| Compound | Space group | Case | Method | Remark | Total energy with respect to the P3m1 configuration with 31% unlike-atom pairs [meV/atom] |
|---|---|---|---|---|---|
| Mo<sub>2</sub>SSe<sub>2</sub>Te | #156 | P3m1 site ordering, fraction of unlike pairs = 4% | PBE | doubtful: it includes the strain energy of another functional's geometry | -2.534 |
| Si4Ge2CSn | P3m1 | P3m1 order with 23% unlike pairs | PBE | - | -205.0 |